Simulation summary

At the MS0 level, a Sb substitutional on Sn (Sb_{Sn}) in TaFe2Sn [Fm-3m] (on 1 of 8 sublattice sites) (remark: not the ground state) shows a density of states within about 0.4 eV of the Fermi energy of 0.863 states/eV per atom, a spin polarisation near the Fermi level of -5.01 %, a total magnetic moment per cell of 14 μ_B and a largest single-site spin moment (m_max) of 1.099 μ_B.
At the r²SCAN+rVV10 level, a Zn substitutional on Pt (Zn_{Pt}) in Mn3PtNi4 [Cmmm] (on 1 of 4 sublattice sites) shows a density of states within about 0.4 eV of the Fermi energy of 0.581 states/eV per atom, a spin polarisation near the Fermi level of -27.70 %, a total magnetic moment per cell of 55.86 μ_B and a largest single-site spin moment (m_max) of 3.793 μ_B.
According to MS-B86bl, Sr2Cu4GeP3 [P-4m2] has a density of states within about 0.4 eV of the Fermi energy of 0.295 states/eV per atom.
At the rVV10 level, a neutral Hf vacancy (V_{Hf}) (site 2 of 3) in Hf3S4Te2 [P3m1] (supercell size: 36 atoms) (remark: doubtful: the cell, or its vacuum, may be too small for this result) shows a density of states within about 0.4 eV of the Fermi energy of 0.239 states/eV per atom.
According to rev-vdW-DF2, Hf4ZrSe5Te5 [P3m1] has a density of states within about 0.4 eV of the Fermi energy of 0.266 states/eV per atom.
At the DFT-LDA level, MoAl [Fd-3m] (remark: doubtful: the average over energy may be far from the value at the Fermi level itself, and can even change the other way) shows a density of states within about 0.4 eV of the Fermi energy of 0.371 states/eV per atom.
According to MS0, BaLaPd2Ga2 [P-3m1] has a density of states within about 0.4 eV of the Fermi energy of 0.775 states/eV per atom.
At the GGA-PBEsol level, a neutral Ni vacancy (V_{Ni}) (site 4 of 4) in Ni9In2Sb [P4/mmm] (supercell size: 48 atoms) shows a density of states within about 0.4 eV of the Fermi energy of 1.077 states/eV per atom, a spin polarisation near the Fermi level of -7.85 %, a total magnetic moment per cell of 2.092 μ_B and a largest single-site spin moment (m_max) of 0.137 μ_B.
At the r²SCAN level, a Cl substitutional on O (Cl_{O}) (next to 2 Ru) in layered perovskite distrontium ruthenate (Cl doping level: 25%) shows a density of states within about 0.4 eV of the Fermi energy of 0.421 states/eV per atom.
At the rev-vdW-DF2 level, a Zn substitutional on Mg (Zn_{Mg}) in Ca2MgNi2 [C2/m] (on 1 of 7 sublattice sites) (remark: doubtful: the cell isn't fully relaxed) shows a density of states within about 0.4 eV of the Fermi energy of 0.506 states/eV per atom.
At the HSE level, an Al substitutional on Ta (Al_{Ta}) in rocksalt tantalum monocarbide [Fm-3m] (on 1 of 16 sublattice sites) shows a density of states within about 0.4 eV of the Fermi energy of 0.278 states/eV per atom.
According to HSE, a neutral Cu vacancy (V_{Cu}) in Pd5CuSn2 [Pbam] (supercell size: 32 atoms) has a density of states within about 0.4 eV of the Fermi energy of 0.271 states/eV per atom.
At the r²SCAN+rVV10 level, TaSn2 [I4/mcm] shows a density of states within about 0.4 eV of the Fermi energy of 0.524 states/eV per atom.
At the r²SCAN+D3(BJ) level, a Cd substitutional on Au (Cd_{Au}) in purple gold (AuAl2) (on 1 of 8 sublattice sites) shows a density of states within about 0.4 eV of the Fermi energy of 0.268 states/eV per atom.
According to HSE, a neutral Ag vacancy (V_{Ag}) in Ag2CuTiS4 [I-42m] (supercell size: 40 atoms) (remark: doubtful: the average over energy may be far from the value at the Fermi level itself, and can even change the other way) has a density of states within about 0.4 eV of the Fermi energy of 0.470 states/eV per atom.
According to HSE, a neutral Ca vacancy (V_{Ca}) (9-fold site) in Ca5Cu2In [Fmmm] (supercell size: 32 atoms) has a density of states within about 0.4 eV of the Fermi energy of 0.513 states/eV per atom.
According to HISS, Sc4Rh2CoZn [R-3m] has a density of states within about 0.4 eV of the Fermi energy of 0.384 states/eV per atom.
According to SG4, a La substitutional on Ba (La_{Ba}) (4-fold site) in Ba4Mg3 [I4/mmm] (on 1 of 20 sublattice sites) has a density of states within about 0.4 eV of the Fermi energy of 1.089 states/eV per atom.
According to GGA-PBEsol, a neutral Co vacancy (V_{Co}) (next to 2 Co and 6 Fe) in Fe3Co4 [R3m] (supercell size: 28 atoms) has a density of states within about 0.4 eV of the Fermi energy of 1.062 states/eV per atom, a spin polarisation near the Fermi level of -61.26 %, a total magnetic moment per cell of 56.59 μ_B and a largest single-site spin moment (m_max) of 2.658 μ_B.
At the r²SCAN level, an Au substitutional on Pd (Au_{Pd}) (site 1 of 2) in La8PtPd5 [I-4] (on 1 of 10 sublattice sites) shows a density of states within about 0.4 eV of the Fermi energy of 0.969 states/eV per atom.
According to r²SCAN+SOC, neutral antisite Hf on the Ta sublattice (Hf_{Ta}) (site 1 of 3) in HfTa3V4C8 [Pm] (supercell size: 32 atoms) has a density of states within about 0.4 eV of the Fermi energy of 0.400 states/eV per atom.
At the BEEF-vdW level, a Pd substitutional on Cu (Pd_{Cu}) (next to 6 Hf and 3 Zn) in HfCuZn [P31m] (on 1 of 9 sublattice sites) shows a density of states within about 0.4 eV of the Fermi energy of 0.651 states/eV per atom.
At the GGA-PBEsol level, a Hg substitutional on Al (Hg_{Al}) (next to 10 Al and 2 Ta) in TaAl7 [Fm-3m] (on 1 of 56 sublattice sites) shows a density of states within about 0.4 eV of the Fermi energy of 0.609 states/eV per atom.
At the DFT-LDA level, Heusler FeCo2Ga shows a density of states within about 0.4 eV of the Fermi energy of 0.723 states/eV per atom, a spin polarisation near the Fermi level of -36.28 % and a largest single-site spin moment (m_max) of 2.644 μ_B.